Simulation summary

Calculations on LaRuSi (#129) with GGA-PBE yield a net spin moment of 0.00 μB per atom. With r2SCAN+rVV10, we obtain for Ba3PtN (#62) a net spin moment of 0.00 μB per atom. With HSE06, we obtain for yttrium oxytelluride (Y2O2Te) (#139) a net spin moment of 0.00 μB per atom. Calculations on thorium nitride bromide (ThNBr) (#129) with r²SCAN yield a net spin moment of 0.00 μB per atom. With r²SCAN, we obtain for Sr2PtH2 (P-3m1) a net spin moment of 0.00 μB per atom. Calculations on CeCu2O3 (#185) with r²SCAN yield a net spin moment of 0.00 μB per atom. With r²SCAN, we obtain for NdRh2Sb2 (#129) (remark: 4f moments left out; the magnetic order is undecided) a net spin moment of 0.08 μB per atom. With r²SCAN, we obtain for Nb5AlSn3 (#44) a net spin moment of 0.00 μB per atom. With r²SCAN, we obtain for CdAlCl4 (#2) a net spin moment of 0.00 μB per atom. Calculations on calcium sulfate (CaSO4) (#88) with r²SCAN yield a net spin moment of 0.00 μB per atom. With r²SCAN, we obtain for BaPaIr2 (Pmmn) a net spin moment of 0.00 μB per atom. Calculations on Ba3(O2)2I2 (#15) with r2SCAN+rVV10 yield a net spin moment of 0.00 μB per atom.